Calculated properties

## reaction C7H6NO4⁺(aq) ⇌ C7H5NO4(aq) + H⁺(aq), ligand, in any protonation state: dipicolinate
ωB97M-V/C-PCM//B3LYP-D4 with no outer waters and a literature proton hydration energy results
remark: the same calculation in ωB97M-V/SMD missed its lab check
pK_a at 25 °C: -7.6

## ZrCl4 adsorbed on bare AlN(10-10), coverage 1.08 per nm², intact
r2SCAN+rVV10 results
surface distortion energy: 2.53 eV
adsorbate strain energy (distortion/interaction analysis): 4.69 eV
ΔE_int of the deformed adsorbate and slab: -12.59 eV
nonlocal dispersion component of E_ads: -0.64 eV
ΔZPE of adsorption: 0.04 eV
highest harmonic vibrational frequency of the adsorbate: 448 cm⁻¹

## a-Si3N4 with 4.3 NH2 sites and 4.3 NH sites per nm² of surface, C atom (bonded to 3 H and C; one of 3 alike) of intact adsorbed GaEt3, surface concentration Γ = 0.86 nm⁻²
PBEsol ΔSCF on r2SCAN+rVV10 geometries results
remark: not checked against measurements; one small patch, and a learned potential made the glass; the surface is metastable, as it has a lower form
ΔEB(C 1s) relative to C bound to 3 H and C in the free Ga(C2H5)3 molecule: -1.69 eV

## gaseous ScBr2(NH2), name: amidodibromoscandium
ωB97X-D3(BJ) results
Hirshfeld partial charge on scandium: 0.66 e
per-atom Br Hirshfeld charge: -0.24 e
amido ligand charge (Hirshfeld): -0.17 e

## SiOCH, modeled as methylated amorphous SiO2 with 2.8 Si-CH3 and 1.4 OH per nm², reaction O-H* + Ru(EtCp)2 → O-Ru(EtCp)* + EtCpH (Ru(EtCp)2 = bis(ethylcyclopentadienyl)ruthenium) at a full inhibitor layer of butyl(dimethylamino)dimethylsilane (bound by SiMe2(nBu)(NMe2) + H* → SiC6H15* + C2H7N; 0.7 per nm²), 1.45 nm² surface unit cell
r2SCAN+rVV10 results
remark: not checked against measurements; one patch of a glass that a learned potential made; the slab may have a lower form
transition-state energy referenced to the reactants at infinite separation: 2.02 eV
energy barrier with respect to the adsorbed state: 2.72 eV
transition-state destabilization by the inhibitor (positive if raised), inhibited minus uninhibited surface at their respective best sites: 0.84 eV
ΔE_rxn (separated reactants → adsorbed products): 1.15 eV
reaction energy including product desorption, relative to the separated reactants: 2.79 eV

## single O_Al defect 4.0 Å beneath the Al-terminated Al3Ta(110) surface, relaxed O position: off-site
BEEF-vdW on rescaled rev-vdW-DF2 geometries results
remark: the same calculation in rev-vdW-DF2 missed its lab check on pure metals
E_f(O_Al) referenced to H2O(g) − H2(g) and solid Al: 2.25 eV

## decomposition of chemisorbed or physisorbed CH3CH to surface-bound CH3C and H on Co/Si-terminated CoSi2(110)
harmonic transition-state theory on r2SCAN+rVV10//rev-vdW-DF2 results
remark: the same calculation in rev-vdW-DF2 missed its lab check on barriers; a much lower path may exist
log10 k_fwd (s⁻¹) at 200 °C: -0.6
log10 k_fwd (s⁻¹) at 300 °C: 1.8
log10 k_fwd (s⁻¹) at 400 °C: 3.5
300 °C reverse rate constant per site at unit coverages, log10(k/s⁻¹): 2.2

## Pca2₁ HfO2, -3% biaxially strained (101) film, homogeneous polarization reversal by polar/spacer layer interchange
HSE06 on r2SCAN+rVV10 geometries results
remark: not checked against measurements; may be too low, as this method's own top may lie elsewhere
polarisation switching barrier: 8.8 meV per formula unit

## perovskite superlattice with SrTiO3 and BaZrO3 layered parallel to the (001) plane, 3 and 1 cation planes in turn, stress-free, space group Pc, pseudocubic axes a ≤ b, single domain at 0 K and fixed strain
LDA results
remark: the same calculation in r2SCAN+rVV10 missed its lab check; the cell is polar, so this may be a frozen ferroelectric's response; omits the quantum motion that keeps real SrTiO3 non-polar
orientationally averaged static dielectric constant: 71.0
out-of-plane εs: 78.8
εs along a: 67.0
εb(0): 67.0
εc(0): 78.8

## bare Co(0001) surface, (dimethylamino)trimethylsilane adsorbed, 0.84 nm² surface unit cell
optB88-vdW//r2SCAN+rVV10 results
remark: not checked against measurements
ΔE_ads for the molecularly adsorbed state (negative = stable): -0.97 eV

## germanium, interstitial fluorine (F_i), most stable configuration of each charge state
HSE06 results
remark: a charge isn't stable at this strain
Ev-referenced +1/-1 charge-state transition energy at -2% biaxial strain in the (001) plane, most favourable orientation: -0.017 eV

## the gas-phase dissociative ionization e⁻ + CF2=CFCH=CH2 → CH2CHCCF2⁺ + F + 2 e⁻, parent molecule: 1,1,2-trifluoro-1,3-butadiene
PBE0-D3(BJ)//ωB97X-D3(BJ) results
0 K thermochemical limit for the reaction: 13.36 eV